[DFT-r2SCAN] LaYGa2 (#38): volume-normalised absorption cross-section of a small spherical particle in water over 400–700 nm = 16 μm²/μm³, volume-normalised absorption cross-section of a small spherical particle in water over 700–1350 nm = 5.8 μm²/μm³
[r2SCAN+rVV10] Cs2LiInBi2 (#72): modulus of rigidity = 8.0 GPa, elastic modulus (E) = 20.8 GPa, Poisson ratio (ν) = 0.30, density ρ = 5.85 g/cm3, bulk modulus −V(∂P/∂V) = 17.0 GPa, universal anisotropy factor AU = 1.9